Simulation summary

formula; symmetry; system; method; result
monoclinic AgSbS₂ (0 0 1) surface; P2/c; 16.2 Å film; r2SCAN; VBM depth below vacuum 5.05 eV
orthorhombic MgB₄; Pnma; bromine substituting for boron (Br_B) (5-fold site), 1 in 32; PBEsol; "theoretical largest energy gap near the Fermi level 0.624 eV; theoretical gap between the highest occupied and lowest unoccupied levels 0.624 eV"